Calculations on Ba2Sn4Te5Se (P-3m1) (carriers: both) with a thermal average over PBEsol's bands (fitted to HSE06's, with spin-orbit coupling) yield a HSE06 conductivity effective mass of electrons of 0.201 m0 and a valence-band conductivity effective mass based on HSE06 bands of 0.198 m0.